Ga3B3As4Bi2 in P3m1, fixed Ga3B3As4Sb2 cell | r²SCAN | density of states within about 0.4 eV of the Fermi energy: 0.136 states/eV per atom
Ni2AgSb (nickel silver antimonide) in P4/mmm | HSE06 | calculated bandgap energy: 0.0 eV
B5N4P in I-4m2 | MACE-MPA-0 (machine-learned potential) (remark: doubtful: it relaxed to a cell whose proportions differ from the given one's by over 8%) | C44: 235.9 GPa | Poisson's ratio (Voigt–Reuss–Hill average): 0.235 | hardness (Vickers, empirical estimate): 31.52 GPa | polycrystalline longitudinal sound velocity: 13.36 km/s | aggregate shear-wave velocity VS: 7.865 km/s | ΘD (elastic): 1360 K
Mn2CuCd in F-43m | PBEsol | volume: 14 Å³/atom